DFT results

Q: What does HSE06 with spin-orbit coupling where it matters, averaged at 300 K, over all directions give for AgCuSe4SnZn (I-4)?
A: The average hole effective mass (HSE06) is 0.74 m_e.